First-principles data

formula & space group & method & remark & ω$_{max}$(Γ) [cm-1] \\
\hline
tetragonal SnSi$_{2}$C$_{3}$ & I$\bar{4}$m2 & DFT (PBEsol) & without LO-TO splitting & 793 \\
PbSi6C4Ge3 & R3m & MACE-MPA-0 (machine-learned potential) & doubtful: it relaxed to a cell whose proportions differ from the given one's by over 8%; without LO-TO splitting & 801 \\